compound; symmetry; system; functional; remark; result
the gas-phase ion-pair formation e⁻ + AlCl3(PH3) → AlCl2(PH3)⁺ + Cl⁻ + e⁻; -; -; PBE0-D3(BJ)//ωB97X-D3(BJ); not checked against measurements; thermochemical threshold E_th(0 K) 7.90 eV
wurtzite aluminium nitride; -; B_{Al}, at the chemical-potential limit giving the lowest formation energy, Δμ(B) = -1.72 eV, Δμ(Al) = -2.23 eV (elemental references); r²SCAN with HSE06 band edges; not checked against measurements; "formation energy E_f of the defect with charge +1 for a Fermi level at the top of the valence band 1.91 eV; formation energy E_f of the defect with charge 0 for a Fermi level at the top of the valence band 2.05 eV; formation energy E_f of the defect with charge -1 for a Fermi level at the top of the valence band 8.16 eV; defect formation energy E^f for a mid-gap Fermi level 2.05 eV"
bare (100) face of TiN; -; "MoOCl4 adsorbed on a full inhibitor layer of ethanol (bound by EtOH → C2H5O* + ½ H2; 6.7 per nm²), less one molecule per cell,, 1.78 nm² periodic slab model"; transition-state theory on rev-vdW-DF2//r²SCAN+rVV10; "not checked against measurements; with estimated vibrations"; "Arrhenius desorption activation energy of the intact molecule at 400 °C 1.96 eV; log10 of the rate coefficient for molecular desorption in s⁻¹ at 250 °C 0.0; log10 of the rate coefficient for molecular desorption in s⁻¹ at 400 °C 4.2; log10 of the rate coefficient for molecular desorption in s⁻¹ at 550 °C 6.9"
dried a-SiO₂ with strained, exposed Si and 1.4 × 10¹⁴ free OH groups per cm²; -; "band of the bend of OH bonded to Si (mixed with the Si-O stretch of OH bonded to Si; motion of the slab's own bonds; the higher in wavenumber of 2 such; one mode per cell), slab model with a cell area of 1.5 nm²"; r²SCAN+rVV10; "not checked against measurements; one small patch, and a learned potential made the glass"; IR intensity per cell with the field normal to the surface 89 km/mol
amorphous InGaZnO_x (In/Ga/Zn molar ratio 5/1/6); -; O atom (bonded to 3 In and 1 Zn at 1.93 to 2.41 Å), pristine structure from quench run 4; DFT-r2SCAN; "such values missed their lab check; a learned potential made the glass; the sign means little, as η is near 1"; "C_Q (e²qQ/h) of ¹⁷O -2.27 MHz; electric field gradient asymmetry parameter 0.92"
amorphous InGaZnO4 (cooled at 3 K/ps); -; "O atom (bonded to 1 In, 2 Ga and 1 Zn; 2.84 Å from the defect) at an O vacancy holding two H (charge +2; as one H on metal and a hydroxyl; the missing O was bonded to 2 In, 1 Ga and 1 Zn; nearest metals Ga at 1.9 Å, Zn at 2.1 Å, In at 2.3 Å, In at 2.5 Å and Zn at 3.3 Å)"; LAK on r²SCAN geometries; "such values missed their lab check; a learned potential made the glass"; C_Q (e²qQ/h) of ¹⁷O -2.17 MHz
bixbyite diindium trioxide; -; Li_{In}, charge -1, spin 1/2, on the In site with 6 O at a mean 2.19 Å, about C1 symmetry, nucleus: In with 6 O at 2.11 to 2.20 Å, 2.17 Å from the atom with the most spin; DFT-HSE06; "this charge is never the stable one; the isotropic part lacks core polarization"; "indium-115 isotropic HFC constant -110 MHz; b(¹¹⁵In) (A∥ = a + 2b) -3.22 MHz"
amorphous InGaZnO_x (In/Ga/Zn molar ratio 5/1/3); -; "O atom (bonded to 1 In and 3 Zn; 2.54 Å from the defect) at interstitial H (charge -1; as H on metal; nearest metals Zn at 1.7 Å, In at 1.7 Å, Zn at 2.5 Å, In at 3.1 Å and In at 3.3 Å)"; DFT-r2SCAN; "not checked against measurements; a learned potential made the glass; usually not the lowest form at this charge; without the cell's charged background, about 0.2 eV higher per unit of positive charge; with the core hole its sign may differ"; "ΔE_B(O 1s, initial state) with respect to the pristine-film O average 0.08 eV; initial-state contribution to the O 1s binding energy shift, referenced to the same atom with no defect present -0.33 eV"
silicon substituting for aluminum at the (211) twin boundary in θ-CuAl₂; -; Al-site substitution, d = 0.7 Å from the GB plane, GB area per solute 0.74 nm²; DFT-r2SCAN; not checked against measurements; segregation energy relative to a substitutional site in bulk CuAl₂ (negative = favorable segregation) -0.03 eV
oxygen on the boron site in freestanding monolayer h-BN; -; -; r²SCAN+rVV10; -; ground-state charge for electron chemical potential at midgap 0.00 e
gas-phase dissociative electron attachment e⁻ + RuMe(CO)2 → RuMe(CO)⁻ + CO; -; -; r²SCAN-D4//ωB97X-D3(BJ); "not checked against measurements; a ground state's spin is unsure"; thermochemical threshold E_th(0 K) 0.79 eV
bare Cu(111) slab; -; "reaction nPrCOOH → C4H7O2* + H* (by C-H scission; nPrCOOH = butanoic acid), 0.88 nm² supercell, gas pressure 10 Pa"; transition-state theory on rev-vdW-DF2//r²SCAN+rVV10; "this method missed its lab check on sticking probabilities; with estimated vibrations"; log10 of the first-order rate constant for reaction of the adsorbed species, in s⁻¹, at 250 °C 1.0
Hf₂Si (dihafnium silicide); I4/mcm; Oᵢ; RPBE; not checked against measurements; "formation energy above that of the most favorable O site, at the Hf-rich extreme where the formation energy of a native defect falls to zero 0.07 eV; formation energy above that of the most favorable O site, at the Si-rich extreme where the formation energy of a native defect falls to zero 0.00 eV; defect formation energy relative to the lowest-energy O site, with chemical potentials halfway between their extremes 0.00 eV"
polar orthorhombic Hf₀.₅Zr₀.₅O₂ whose cation sites are 6.25% La and 3.12% Ge, with 1.56% of the O sites vacant to compensate; -; fully relaxed at zero stress, one Zr₁₅Hf₁₄La₂GeO₆₃ special quasirandom structure, uniform switching path that exchanges the polar and spacer layers; r²SCAN+rVV10; includes an atom's hop to another site; "mean anion travel with respect to the cation sublattice 0.542 angstrom; path-averaged Z* per anion -1.96 e"
gas-phase DI channel e⁻ + WBr₄ → 2e⁻ + WBr₃⁺ + Br; -; -; PBE0-D3(BJ)//ωB97X-D3(BJ); "not checked against measurements; a ground state's spin is unsure"; thermochemical threshold E_th(0 K) 11.26 eV
anatase TiO2 with 1 Pb for Ti and 2 interstitial H in 8 formula units; -; lowest arrangement found, stress-free, space group P2, the ideal anatase cell's axes a ≤ b; DFT (LDA); "not checked against measurements; includes local shifts around the defects"; "avg. Ti polar shift ∥ a 0.025 angstrom; mean polar displacement Δ_Ti along b 0.025 angstrom; polar displacement parallel to c averaged over titanium sites 0.000 angstrom; polarization estimated from nominal ionic charges 2.3 μC/cm²"